{"formula": "KAg2PSe4", "sg": "#121", "xc": "SevenNet-l3i5 (machine-learned potential)", "remark": "without LO-TO splitting", "top zone-centre optical mode [cm^-1]": 372}